Simulation summary

Compound & Case & Method & Remark & Quadrupole coupling C_Q of ⁷¹Ga [MHz] \\
\hline
amorphous InGaO_x (In/Ga = 1/5) & Ga atom (bonded to 5 O at 1.83 to 2.19 Å), defect-free, melt-quenched sample 3 & HSE06 on r²SCAN geometries & such values missed their lab check; a learned potential made the glass & 19.0 \\
amorphous Ga-Zn oxide (Ga:Zn = 2:1) & Ga atom (bonded to 4 O at 1.80 to 1.90 Å) (the higher in coupling of 2 such), defect-free, quenched sample 5 & HSE06 on r²SCAN geometries & such values missed their lab check; a learned potential made the glass; the sign means little, as η is near 1 & 23.2 \\
amorphous GaZnO_x (Ga/Zn = 5/1) & Ga atom (bonded to 4 O; 3.82 Å from the defect) at an O vacancy with one H 4.0 Å away (charge +1; as H on metal; the missing O was bonded to 3 Ga; the metals nearest to the vacant site are Ga at 1.7 Å, Ga at 2.1 Å, Ga at 2.4 Å, Ga at 3.0 Å and Ga at 3.4 Å) & HSE06 on r²SCAN geometries & such values missed their lab check; a learned potential made the glass; includes a lasting rearrangement of the glass & -17.5 \\
amorphous Ga2O3 & Ga atom (bonded to 5 O; 2.91 Å from the defect) at an O vacancy holding one H (charge -1; as H on metal; the missing O was bonded to 3 Ga; nearest metals Ga at 2.0 Å, Ga at 2.0 Å, Ga at 2.6 Å, Ga at 2.7 Å and Ga at 3.0 Å) & LAK on r²SCAN geometries & such values missed their lab check; a learned potential made the glass; metals trap two of the electrons & 12.7 \\